A neutral vacant barium site in orthorhombic Ba₄Pd₃Cu (#25) (Ba-rich) was studied in r2SCAN+rVV10, where its formation energy equals 2.03 eV.
Within r²SCAN, the (010) surface of Sc5VRu6 (Cmmm) is found to have a work function of 3.97 eV.
Within r2SCAN, against HSE06's band edges, substitutional boron on the phosphorus site in wurtzite-derived Mg₂PN₃ is found to have a defect's deepest level, from the nearer band edge of 2.00 eV.
Within r²SCAN, a (001) slab of tetragonal Ti₂TaSi₂ (#127) (remark: on the Ti side of (001), nearest to Ti) is found to have a barrier to splitting adsorbed H2O in r2SCAN of 0.11 eV and a transition-state energy for splitting H2O in r2SCAN of -0.91 eV.